First-principles data

With DFT-r2SCAN, we obtain for Li<sub>2</sub>ZnSi (P6<sub>3</sub>/mmc) a density of 2.85 g/cm³, an energy above competing phases of -46 meV/atom, a cohesive energy of 2.64 eV/atom and a states at Fermi level of 0.09 per eV per atom.
Calculations on ordered KBr<sub>0.8</sub>Cl<sub>0.2</sub> (I4/m) with r2SCAN+rVV10 yield a density of 2.69 g/cm³, an energy above competing phases of 3 meV/atom and a cohesive energy of 3.22 eV/atom.
With r2SCAN0, we obtain for PdGa<sub>7</sub>Rh<sub>8</sub>F<sub>48</sub> (P-1) a density of 5.22 g/cm³ and an energy above competing phases of 17 meV/atom.
Calculations on Sc10Ge3Sb3 (Amm2) with DFT-r2SCAN yield a density of 4.98 g/cm³, an energy above competing phases of 24 meV/atom, a cohesive energy of 4.65 eV/atom and a states at Fermi level of 0.69 per eV per atom.
Calculations on Mg<sub>2</sub>(BO<sub>3</sub>)F (Pnma) with DFT-r2SCAN yield a density of 3.11 g/cm³, an energy above competing phases of 5 meV/atom and a cohesive energy of 5.81 eV/atom.
With DFT-r2SCAN, we obtain for NaCl-type LaP a density of 5.04 g/cm³, an energy above competing phases of -235 meV/atom and a cohesive energy of 5.48 eV/atom. When it is measured, the density is 5.22 g/cm³ and the cohesive energy is 5.441 eV per atom (heats of formation).
With DFT-r2SCAN, we obtain for Be<sub>8</sub>Al<sub>8</sub>VSi<sub>7</sub>N<sub>24</sub> (P1) a density of 3.31 g/cm³, an energy above competing phases of 57 meV/atom and a cohesive energy of 5.81 eV/atom.
With DFT-r2SCAN, we obtain for Pt<sub>3</sub>Al (Pm-3m) (spin-restricted) a density of 17.28 g/cm³, a cohesive energy of 5.88 eV/atom and a states at Fermi level of 0.691 per eV per atom. Experiment gives Pt3Al (phase not stated) a density of 17.453 g/cm³ (X-ray).
With DFT-r2SCAN, we obtain for SrLu<sub>2</sub>O<sub>4</sub> (Pnma) a density of 8.56 g/cm³, an energy above competing phases of -26 meV/atom and a cohesive energy of 6.75 eV/atom.
With r2SCAN+D4, we obtain for Sb<sub>3</sub>S<sub>2</sub> (C2/m) a density of 5.25 g/cm³ and an energy above competing phases of 21 meV/atom.
Calculations on Fe<sub>2</sub>Ge<sub>3</sub> (R-3c) with DFT-r2SCAN yield a density of 7.04 g/cm³, an energy above competing phases of 243 meV/atom, a cohesive energy of 3.99 eV/atom and a states at Fermi level of 0.70 per eV per atom.
Calculations on WC-type ZrTe with r2SCAN+rVV10 yield a density of 7.57 g/cm³, an energy above competing phases of -52 meV/atom, a cohesive energy of 5.32 eV/atom and a states at Fermi level of 0.12 per eV per atom.
Calculations on Ag<sub>2</sub>PbS<sub>3</sub> (Cmc2<sub>1</sub>) with DFT-r2SCAN yield a density of 5.64 g/cm³, an energy above competing phases of 133 meV/atom, a cohesive energy of 3.06 eV/atom and a states at Fermi level of 0.02 per eV per atom.
Calculations on CdBe<sub>4</sub>Te<sub>5</sub> (I-4m2) with r2SCAN+rVV10 yield a density of 5.31 g/cm³, an energy above competing phases of 34 meV/atom and a cohesive energy of 3.38 eV/atom.
Calculations on Sc<sub>3</sub>Se<sub>2</sub>S (Immm) with DFT-PBEsol yield a density of 4.78 g/cm³, an energy above competing phases of 54 meV/atom and a states at Fermi level of 0.52 per eV per atom.
With DFT-r2SCAN, we obtain for DyCu2Ga2 (P4/nmm) a density of 8.54 g/cm³, an energy above competing phases of 4 meV/atom and a states at Fermi level of 0.45 per eV per atom.
With r2SCAN+rVV10, we obtain for GdHCl<sub>2</sub> (P2<sub>1</sub>/m) a density of 4.60 g/cm³, an energy above competing phases of 106 meV/atom and a cohesive energy of 4.29 eV/atom.
With DFT-r2SCAN, we obtain for Ga2GeTe (I-42d) a density of 5.32 g/cm³, an energy above competing phases of -19 meV/atom and a cohesive energy of 3.20 eV/atom.
Calculations on YAlO3 (Pnma) with DFT-r2SCAN yield a density of 5.35 g/cm³, an energy above competing phases of -2 meV/atom and a cohesive energy of 6.88 eV/atom. As measured, it has a density of 5.37 g/cm³ (perovskite, single crystal).
With DFT-r2SCAN, we obtain for Ti<sub>6</sub>Si<sub>2</sub>B (P-62m) a density of 4.48 g/cm³, an energy above competing phases of -20 meV/atom, a cohesive energy of 5.54 eV/atom and a states at Fermi level of 0.52 per eV per atom.
Calculations on Mg4Sb2O9 (P-3c1) with DFT-r2SCAN yield a density of 4.98 g/cm³, an energy above competing phases of -13 meV/atom and a cohesive energy of 4.87 eV/atom.
With DFT-r2SCAN, we obtain for ScTa<sub>5</sub>C<sub>5</sub> (Cm) (spin-restricted) a density of 12.61 g/cm³, a cohesive energy of 8.16 eV/atom and a states at Fermi level of 0.332 per eV per atom.
With r2SCAN+rVV10, we obtain for rhombohedral Ag<sub>3</sub>SmTe<sub>3</sub> (R-3) a density of 7.40 g/cm³ and an energy above competing phases of 9 meV/atom.
With DFT-r2SCAN, we obtain for Zr<sub>9</sub>C<sub>4</sub>O<sub>2</sub> (P-3c1) a density of 6.61 g/cm³, an energy above competing phases of 106 meV/atom, a cohesive energy of 7.11 eV/atom and a states at Fermi level of 0.71 per eV per atom.
With DFT-r2SCAN, we obtain for Ti<sub>3</sub>AlC<sub>2</sub> (P6<sub>3</sub>/mmc) (spin-restricted) a density of 4.25 g/cm³, a cohesive energy of 6.36 eV/atom and a states at Fermi level of 0.279 per eV per atom. In experiments on Ti3AlC2 (312 MAX phase, P63/mmc), the density is 4.2 g/cm³.
With r2SCAN+rVV10, we obtain for La<sub>16</sub>OsPd<sub>15</sub>Sb<sub>32</sub> (I-42m) a density of 8.02 g/cm³, an energy above competing phases of 24 meV/atom, a cohesive energy of 4.59 eV/atom and a states at Fermi level of 0.57 per eV per atom.
Calculations on TlCu<sub>4</sub>Te<sub>3</sub> (Pmmm) (spin-restricted) with DFT-r2SCAN yield a density of 6.24 g/cm³, a cohesive energy of 3.13 eV/atom and a states at Fermi level of 0.272 per eV per atom.
With DFT-r2SCAN, we obtain for Hf5Ru3 (P4/mmm) a density of 13.78 g/cm³, an energy above competing phases of 45 meV/atom, a cohesive energy of 6.94 eV/atom and a states at Fermi level of 0.61 per eV per atom.
Calculations on Mn3O2(BO3) (Pbam) with r2SCAN+U yield a density of 4.57 g/cm³ and an energy above competing phases of 0 meV/atom.
With DFT-r2SCAN, we obtain for Zn4OF6 (P42/nmc) a density of 5.45 g/cm³, an energy above competing phases of 41 meV/atom and a cohesive energy of 3.65 eV/atom.
With DFT-r2SCAN, we obtain for HfB2O5 (P21/c) a density of 6.85 g/cm³, an energy above competing phases of -24 meV/atom and a cohesive energy of 7.16 eV/atom.
With r2SCAN+rVV10, we obtain for SbPO<sub>4</sub> (P2<sub>1</sub>/m) a density of 4.46 g/cm³, an energy above competing phases of -73 meV/atom and a cohesive energy of 5.02 eV/atom. In the lab, it shows a density of 4.45 g/cm³ (X-ray density).